[r2SCAN+rVV10] Cd5TeS4 (I-4), (210) surface: ionization energy = 6.01 eV
[r²SCAN] perovskite ScYO3, (121) facet: ionization energy = 6.41 eV